formula  case  functional  remark  Gibbs free energy change on adsorption (harmonic) at 200 °C and 10 Pa [eV]  Gibbs free energy change on adsorption (harmonic) at 300 °C and 10 Pa [eV]  Gibbs free energy change on adsorption (harmonic) at 400 °C and 10 Pa [eV]
CH3CH2CH2CH3 on Al/Sc-terminated Al3Sc(111)  -  optB88-vdW//rev-vdW-DF2  the same calculation in rev-vdW-DF2 missed its lab check on binding energies  0.64  0.87  1.09
SiF2(CH3)2 adsorbate on W(110)  -  rev-vdW-DF2  this method missed its lab check on binding energies  0.75  0.99  1.22
Al(CH3)2Cl on Al-terminated Al3Ti(110)  -  rev-vdW-DF2  this method missed its lab check on binding energies; an adsorbate has partly split; some starts fell apart, so it may be short-lived  0.25  0.51  0.77
HCN adsorbed on Si-terminated TiSi2(111) (Strukturbericht C54)  -  optB88-vdW//rev-vdW-DF2  the same calculation in rev-vdW-DF2 missed its lab check on binding energies  -0.39  -0.12  0.14
(CH3)3CNH2 adsorbed on Mo/Si-terminated tetragonal MoSi2(110)  -  optB88-vdW//rev-vdW-DF2  the same calculation in rev-vdW-DF2 missed its lab check on binding energies  -0.10  0.16  0.42
AlH2(iPr-amd) adsorbed on Al-terminated θ-CuAl2(001)  iPr-amd: N,N'-diisopropylacetamidinate  optB88-vdW//rev-vdW-DF2  the same calculation in rev-vdW-DF2 missed its lab check on binding energies  -0.20  0.16  0.52
chd adsorbed on Si-terminated Mo3Si(110)  chd: 1,3-cyclohexadiene  optB88-vdW//rev-vdW-DF2  the same calculation in rev-vdW-DF2 missed its lab check on binding energies  -0.01  0.28  0.57
CH2CCHCCH adsorbate on Mo(111)  -  r2SCAN+rVV10//rev-vdW-DF2  the same calculation in rev-vdW-DF2 missed its lab check on binding energies  -4.30  -3.98  -3.65
AlH2(Me-amd) on Ni(111)  Me-amd: N,N'-dimethylacetamidinate  r2SCAN+rVV10//rev-vdW-DF2  the same calculation in rev-vdW-DF2 missed its lab check on binding energies; some starts fell apart, so it may be short-lived  -0.87  -0.55  -0.24
Cl(ads) on Rh(111)  -  RPBE//rev-vdW-DF2  the same calculation in rev-vdW-DF2 missed its lab check on binding energies  -1.94  -1.73  -1.52
SiH3N(CH3)2 adsorbed on Si-terminated TaSi2(10-12)  -  r2SCAN+rVV10//rev-vdW-DF2  the same calculation in rev-vdW-DF2 missed its lab check on binding energies; some starts fell apart, so it may be short-lived  -0.36  -0.06  0.24
SiI3N(C(CH3)(NCH3))(CH3) adsorbed on Ru/Si-terminated CsCl-type RuSi(110)  -  r2SCAN+rVV10//rev-vdW-DF2  the same calculation in rev-vdW-DF2 missed its lab check on binding energies; a lower, chelated state may have been missed  0.32  0.65  0.99